First-principles data

MgCoMnF6 (Cmmm)
functional: r2SCAN+U
density: 3.90 g cm⁻³
formation energy ΔEcp relative to the most competing phases: 8 meV atom⁻¹